amorphous HfO₂ with 6.7 OH/nm², tetrakis(dimethylamido)hafnium adsorbed on a full inhibitor layer of butylamine (bound by BuNH2 + OH* → C4H10N* + H2O; 4.2 per nm²), less one molecule per cell,, lateral cell area: 1.19 nm²
functional: optB88-vdW//r2SCAN+rVV10
remark: not checked against measurements; one patch of a glass that a learned potential made; the adsorbed precursor has a lower state, perhaps behind a barrier
molecular adsorption energy (negative if bound): -1.13 eV

clean amorphous InGaZnO₄ surface, C atom (in CH3Al; bonded to 3 H and Al) of the adsorbed product of the step AlMe2* → AlMe* + Me* (earlier: AlMe3 monomer dissociates at its bond to Me), adsorbate coverage of 0.86 per nm²
functional: r2SCAN on r2SCAN+rVV10 geometries
remark: one small patch, and a learned potential made the glass; the product may have lower forms
Bader atomic charge q(C) in the electronic ground state: -0.79 e
Bader charge of C with the core hole (hole charge included): -1.42 e
Bader electron gain ΔN of the adsorbate in response to core ionization (overestimates the transferred charge): 0.16

amorphous SiO2, reaction Si-O + HF → Si-F + H-O of one molecule with one Si-O bond, at one 1.63 Å bond picked as typical, with the attacked Si bonded to 4 O, and the leaving O to 2 Si at an angle of 128° to the bond
functional: transition-state theory on r2SCAN+rVV10
remark: not checked against measurements; a learned potential made the glass; may be several orders of magnitude too high; no tunnelling or back reaction
log10 of the first-order rate constant in s⁻¹ at 25 °C for a molecule adjacent to the bond: -8.5
common logarithm of the rate per bond in s⁻¹ at sorption equilibrium with 1 bar of gas at 25 °C: -8.7

Al impurity at the (101̄3) symmetric tilt boundary with [12̄10] tilt axis in hexagonal close-packed Ru, solute swapped for a Ru atom 2.3 Å from the plane of the boundary, one per 0.67 nm² of boundary area
functional: r2SCAN
remark: this method missed its lab check
energy of the segregated solute minus that of the solute on a substitutional site in bulk Ru: -0.19 eV

clean (100)-oriented TiN surface, reaction iPrOH → OiPr* + H* (by O-H scission, with the H going to the surface's N; iPrOH = isopropanol), lateral cell area: 1.16 nm²
functional: rev-vdW-DF2//r2SCAN+rVV10
remark: r2SCAN+rVV10 missed its lab check on barriers; its electronic state is in doubt
energy barrier with respect to the adsorbed state: 0.38 eV